Simulation summary

Calculations on the pre-reactive complex for the protonolysis reaction ScCl3 + HCOOH → Sc(HCOO)Cl2 + HCl in the gas phase (singlet) with ωB97M-V//ωB97X-D3(BJ) (remark: not checked against measurements) yield an enthalpy relative to the separated reactants at 298 K of -151.8 kJ/mol.